| compound | space group | system | theory | result |
|---|---|---|---|---|
| (110) Y2MoO6 surface | P42/mnm, tetragonal | O-terminated, with 2 O beneath | DFT-r2SCAN | position of filled surface states above the valence band edge 0.15 eV; isotropic surface stress f (tensile positive) 0.7 N/m |
| SrB4O7 | Pmn21 | (100) surface, ending in half a plane of SrO over B | DFT-r2SCAN | position of filled surface states above the valence band edge 0.18 eV; isotropic surface stress f (tensile positive) -1.5 N/m |
| CaV2O6 | C2/m | (111) surface, ending in O over O and O | DFT-r2SCAN | position of filled surface states above the valence band edge 0.19 eV; isotropic surface stress f (tensile positive) 0.7 N/m |
| (11-1) Mg2PdF8 surface | C2/m, monoclinic | F-terminated, with F beneath | DFT-r2SCAN | position of filled surface states above the valence band edge 0.62 eV; isotropic surface stress f (tensile positive) 0.4 N/m |
| (11-20) La3AuSiS7 surface | P63, hexagonal | La-terminated, with S, La and 2 S beneath | DFT-r2SCAN | position of filled surface states above the valence band edge 0.52 eV; E_CBM − ESS (lowest unoccupied surface state) 0.34 eV; isotropic surface stress f (tensile positive) 0.6 N/m |
| FeNbF6 | P-1 | (01-1) surface, ending in F over 2 F | r2SCAN+U | position of filled surface states above the valence band edge 0.19 eV; isotropic surface stress f (tensile positive) 0.0 N/m |
| Ti(AsO4)F | C2/c | (111) surface, ending in O over F and AsO | DFT-r2SCAN | position of filled surface states above the valence band edge 1.08 eV; isotropic surface stress f (tensile positive) 1.1 N/m |
| (100) Y4N2Te3 surface | P21/c, monoclinic | Te-terminated, with Te and Y beneath | r2SCAN+rVV10 | position of filled surface states above the valence band edge 0.16 eV; isotropic surface stress f (tensile positive) 1.1 N/m |
| (001) monoclinic SiP2O7 surface | - | O-terminated, with P beneath | DFT-r2SCAN | position of filled surface states above the valence band edge 1.72 eV; isotropic surface stress f (tensile positive) 2.0 N/m |
| (110) ZnAl2S4 surface | I-4, tetragonal | terminated by half a plane of AlS2, with ZnAlS2 beneath | DFT-r2SCAN | position of filled surface states above the valence band edge 0.75 eV; isotropic surface stress f (tensile positive) 0.5 N/m |
| (010) C6H5Br3Se surface | C2/c, monoclinic | terminated by half a plane of Br, with 2 Se beneath | r2SCAN+rVV10 | position of filled surface states above the valence band edge 0.13 eV; isotropic surface stress f (tensile positive) 0.1 N/m |
| (100) Ga2TiO5 surface | Cmcm, orthorhombic | Ga2TiO5-terminated, with Ga2TiO5 beneath | DFT-r2SCAN | position of filled surface states above the valence band edge 0.25 eV; isotropic surface stress f (tensile positive) 2.8 N/m |